Calculated properties

With HSE06 on r²SCAN geometries, we obtain for an In atom (bonded to 5 O at 2.05 to 2.22 Å) in low-density non-crystalline InGaZnO4 (mass density 5.53 g/cm³) (defect-free, quenched sample 3) (remark: such values missed their lab check, which had only other elements; a learned potential made the glass) a C_Q(¹¹⁵In) of 157 MHz.